Computed values

formula  system  functional  remark  result
V_O in amorphous In-Ga-Zn-O (In:Ga:Zn = 3:1:1 at. ratio)  168-atom model no. 3, E_F = E_CBM, chemical potential from ½O2  r²SCAN  a learned potential made the glass; not checked against measurements; the neutral vacancy may ionise in a larger cell  formation energy at the most stable site in charge state 0 2.38 eV
interstitial H in amorphous InGaZnO4 of low density (4.75 g/cm³)  168-atom sample no. 4, Fermi level at the conduction band minimum, against ½H2  HSE  a learned potential made the glass; not checked against measurements  formation energy at the most stable site in charge state +1 -0.99 eV; formation energy at the most stable site in charge state -1 (hydride only at charge -1) -0.13 eV; formation energy of a hydroxyl with two nearby trapped electrons at the most stable site in charge state -1 -0.57 eV
interstitial H in amorphous In-Zn oxide (In:Zn = 1:2)  156-atom sample no. 3, Fermi level at the conduction band minimum, against ½H2  r²SCAN  a learned potential made the glass; not checked against measurements; the trap may ionise in a larger cell; includes a lasting rearrangement of the glass  formation energy of a hydroxyl with two nearby trapped electrons at the most stable site in charge state -1 0.26 eV
H_i in a-In-Ga-Zn-O (In:Ga:Zn = 1:1:2)  162-atom model no. 7, E_F = E_CBM, chemical potential from ½H2  DD-PBE0  a learned potential made the glass; not checked against measurements; includes a lasting rearrangement of the glass  formation energy of a hydroxyl with two nearby trapped electrons at the most stable site in charge state -1 -0.34 eV
oxygen vacancy in amorphous indium–zinc oxide (In:Zn atomic ratio 1:1)  162-atom model no. 2, E_F = E_CBM, chemical potential from ½O2  HSE06 (relaxed in HSE06)  a learned potential made the glass; not checked against measurements  formation energy at the most stable site in charge state +2 1.61 eV; formation energy at the most stable site in charge state 0 2.01 eV
interstitial H in amorphous Ga-Zn-O with an Ga/Zn atomic ratio of 2/1  168-atom model no. 4, E_F = E_CBM, chemical potential from ½H2  r²SCAN  a learned potential made the glass; not checked against measurements; includes a lasting rearrangement of the glass  formation energy of a hydroxyl with two nearby trapped electrons at the most stable site in charge state -1 0.27 eV
H_i in a-In-Ga-Zn-O (In:Ga:Zn = 10:1:1)  averaged across samples, E_F at the CBM, relative to half the H2 energy  HISS  a learned potential made the glass; not checked against measurements  formation energy at the most stable site in charge state +1 -1.52 eV; formation energy at the most stable site in charge state -1 (hydride only at charge -1) 0.26 eV
oxygen vacancy in amorphous indium–gallium oxide (In:Ga atomic ratio 2:1)  180-atom model no. 2, E_F = E_CBM, chemical potential from ½O2  r²SCAN  a learned potential made the glass; not checked against measurements  formation energy at the most stable site in charge state +2 1.71 eV; formation energy at the most stable site in charge state 0 2.90 eV
an O vacancy in amorphous Ga-Zn oxide (Ga:Zn = 1:5)  150-atom sample no. 1, Fermi level at the conduction band minimum, against ½O2  HISS  a learned potential made the glass; not checked against measurements  formation energy at the most stable site in charge state 0 3.68 eV
interstitial H in amorphous In-Ga-Zn oxide (In:Ga:Zn = 1:3:2)  168-atom sample no. 2, Fermi level at the conduction band minimum, against ½H2  DD-PBE0  a learned potential made the glass; not checked against measurements  formation energy at the most stable site in charge state +1 -0.21 eV; formation energy at the most stable site in charge state -1 (hydride only at charge -1) 0.12 eV
H_i in a-In-Ga-Zn-O (In:Ga:Zn = 2:3:1)  174-atom model no. 3, E_F = E_CBM, chemical potential from ½H2  HISS  a learned potential made the glass; not checked against measurements  formation energy at the most stable site in charge state +1 -0.52 eV; formation energy at the most stable site in charge state -1 (hydride only at charge -1) 0.12 eV; formation energy of a hydroxyl with two nearby trapped electrons at the most stable site in charge state -1 -0.37 eV
H_i in a-In-Ga-Zn-O (In:Ga:Zn = 2:1:2)  161-atom model no. 5, E_F = E_CBM, chemical potential from ½H2  HSE  a learned potential made the glass; not checked against measurements  formation energy at the most stable site in charge state +1 -1.31 eV; formation energy at the most stable site in charge state -1 (hydride only at charge -1) 0.60 eV
H_i in a-In-Ga-Zn-O (In:Ga:Zn = 1:3:6)  154-atom model no. 7, E_F = E_CBM, chemical potential from ½H2  HSE06 (relaxed in HSE06)  a learned potential made the glass; not checked against measurements  formation energy at the most stable site in charge state +1 -0.54 eV; formation energy at the most stable site in charge state -1 (hydride only at charge -1) 0.13 eV
oxygen vacancy in amorphous indium–gallium oxide (In:Ga atomic ratio 1:2)  180-atom model no. 7, E_F = E_CBM, chemical potential from ½O2  HSE  a learned potential made the glass; not checked against measurements  formation energy at the most stable site in charge state +2 1.99 eV; formation energy at the most stable site in charge state 0 2.40 eV
oxygen vacancy in amorphous indium–zinc oxide (In:Zn atomic ratio 2:1)  168-atom model no. 1, E_F = E_CBM, chemical potential from ½O2  HISS  a learned potential made the glass; not checked against measurements  formation energy at the most stable site in charge state +2 2.21 eV; formation energy at the most stable site in charge state 0 2.39 eV
V_O in amorphous In-Ga-Zn-O (In:Ga:Zn = 5:1:3 at. ratio)  168-atom model no. 5, E_F = E_CBM, chemical potential from ½O2  HISS  a learned potential made the glass; not checked against measurements  formation energy at the most stable site in charge state +2 2.50 eV
V_O in amorphous In-Ga-Zn-O (In:Ga:Zn = 4:1:1 at. ratio)  174-atom model no. 7, E_F = E_CBM, chemical potential from ½O2  HISS  a learned potential made the glass; not checked against measurements; corrected for the glass's own relaxation  formation energy at the most stable site in charge state 0 2.76 eV
H_i in a-In-Ga-Zn-O (In:Ga:Zn = 1:2:1)  171-atom model no. 2, E_F = E_CBM, chemical potential from ½H2  HISS  a learned potential made the glass; not checked against measurements; includes a lasting rearrangement of the glass  formation energy of a hydroxyl with two nearby trapped electrons at the most stable site in charge state -1 -0.31 eV
oxygen vacancy in amorphous indium–gallium oxide (In:Ga atomic ratio 3:1)  180-atom model no. 8, E_F = E_CBM, chemical potential from ½O2  HSE  a learned potential made the glass; not checked against measurements; corrected for the glass's own relaxation  formation energy at the most stable site in charge state +2 1.05 eV
interstitial H in amorphous Ga-Zn-O with an Ga/Zn atomic ratio of 5/1  174-atom model no. 1, E_F = E_CBM, chemical potential from ½H2  DD-PBE0  a learned potential made the glass; not checked against measurements  formation energy at the most stable site in charge state +1 -0.07 eV; formation energy at the most stable site in charge state -1 (hydride only at charge -1) -0.24 eV
interstitial H in amorphous In-Ga-O with an In/Ga atomic ratio of 1/5  180-atom model no. 4, E_F = E_CBM, chemical potential from ½H2  DD-PBE0  a learned potential made the glass; not checked against measurements  formation energy at the most stable site in charge state +1 -0.08 eV; formation energy at the most stable site in charge state -1 (hydride only at charge -1) -0.53 eV
interstitial H in amorphous Ga-Zn-O with an Ga/Zn atomic ratio of 1/1  162-atom model no. 1, E_F = E_CBM, chemical potential from ½H2  HSE  a learned potential made the glass; not checked against measurements; includes a lasting rearrangement of the glass  formation energy of a hydroxyl with two nearby trapped electrons at the most stable site in charge state -1 -0.03 eV
oxygen vacancy in amorphous indium–zinc oxide (In:Zn atomic ratio 5:1)  averaged across samples, E_F at the CBM, relative to half the O2 energy  HSE06 (relaxed in HSE06)  a learned potential made the glass; not checked against measurements  formation energy at the most stable site in charge state +2 1.10 eV; formation energy at the most stable site in charge state 0 2.25 eV
H_i in a-In-Ga-Zn-O (In:Ga:Zn = 1:1:4)  156-atom model no. 2, E_F = E_CBM, chemical potential from ½H2  DD-PBE0  a learned potential made the glass; not checked against measurements; includes a lasting rearrangement of the glass  formation energy of a hydroxyl with two nearby trapped electrons at the most stable site in charge state -1 -0.05 eV
oxygen vacancy in amorphous In2O3  180-atom model no. 1, E_F = E_CBM, chemical potential from ½O2  HSE06 (relaxed in HSE06)  a learned potential made the glass; not checked against measurements  formation energy at the most stable site in charge state +2 1.08 eV; formation energy at the most stable site in charge state 0 2.27 eV
interstitial H in amorphous In-Ga-Zn oxide (In:Ga:Zn = 2:2:1)  168-atom sample no. 5, Fermi level at the conduction band minimum, against ½H2  HSE  a learned potential made the glass; not checked against measurements; the trap may ionise in a larger cell; includes a lasting rearrangement of the glass  formation energy of a hydroxyl with two nearby trapped electrons at the most stable site in charge state -1 0.30 eV
H_i in a-In-Ga-Zn-O (In:Ga:Zn = 2:1:1)  171-atom model no. 6, E_F = E_CBM, chemical potential from ½H2  DD-PBE0  a learned potential made the glass; not checked against measurements  formation energy at the most stable site in charge state +1 -0.81 eV; formation energy at the most stable site in charge state -1 (hydride only at charge -1) 0.74 eV; formation energy of a hydroxyl with two nearby trapped electrons at the most stable site in charge state -1 0.51 eV
interstitial H in amorphous In-Zn-O with an In/Zn atomic ratio of 1/5  150-atom model no. 3, E_F = E_CBM, chemical potential from ½H2  DD-PBE0  a learned potential made the glass; not checked against measurements  formation energy at the most stable site in charge state +1 -0.82 eV; formation energy at the most stable site in charge state -1 (hydride only at charge -1) -0.10 eV
H_i in a-In-Ga-Zn-O (In:Ga:Zn = 3:2:1)  174-atom model no. 3, E_F = E_CBM, chemical potential from ½H2  HSE06 (relaxed in HSE06)  a learned potential made the glass; not checked against measurements  formation energy at the most stable site in charge state +1 -1.20 eV; formation energy at the most stable site in charge state -1 (hydride only at charge -1) 0.98 eV
interstitial H in amorphous In-Ga-Zn oxide (In:Ga:Zn = 4:2:3)  168-atom sample no. 6, Fermi level at the conduction band minimum, against ½H2  DD-PBE0  a learned potential made the glass; not checked against measurements  formation energy at the most stable site in charge state +1 -0.75 eV; formation energy at the most stable site in charge state -1 (hydride only at charge -1) 0.33 eV
H_i in a-In-Ga-Zn-O (In:Ga:Zn = 1:4:1)  174-atom model no. 8, E_F = E_CBM, chemical potential from ½H2  r²SCAN  a learned potential made the glass; not checked against measurements  formation energy at the most stable site in charge state +1 -0.92 eV; formation energy at the most stable site in charge state -1 (hydride only at charge -1) 0.50 eV
oxygen vacancy in amorphous indium–gallium oxide (In:Ga atomic ratio 1:1)  180-atom model no. 1, E_F = E_CBM, chemical potential from ½O2  HISS  a learned potential made the glass; not checked against measurements  formation energy at the most stable site in charge state 0 2.38 eV